According to r²SCAN, SrScAlO4 [Pnma] has a formation energy from the elements of -3.45 eV atom⁻¹.